At the GGA-PBEsol level, Ti2TaNbN4 (100) (I4/mmm) (8.6 Å film) shows a work function φ of 3.0 eV.